Calculated properties

compound; symmetry; functional; formation enthalpy [eV atom⁻¹]; measured
CsSrI3; Pnma; DFT (r2SCAN); -1.91; -
Li2Si4O9; P-1; r2SCAN+rVV10; -2.89; -
BaCuP; P-6m2; DFT (r2SCAN); -0.89; -
NaAlO2; Pbca; DFT (r2SCAN); -2.80; NaAlO2 (Pna21): formation enthalpy -273 kcal/mol (298 K)
CoSb3 skutterudite; -; DFT (r2SCAN); -0.14; formation enthalpy -15 kcal/mol, or -0.163 eV/atom (298 K)
KNbO2; P63/mmc; rev-vdW-DF2; -2.29; -
ZrRu2Zn; Fm-3m; r2SCAN+rVV10; -0.31; -
AlSbO4; I-4; r2SCAN+rVV10; -2.04; -
K2S2O7; C2/c; DFT (r2SCAN); -1.81; formation enthalpy -1986.6 kJ/mol (298 K)
CdGa2HfN4; R3m; r2SCAN+rVV10; -0.85; -
La2MgTl; Fm-3m; DFT (PBEsol); -0.29; -
Ra2PbO4; I4/mmm; hybrid DFT (HSE06); -1.89; -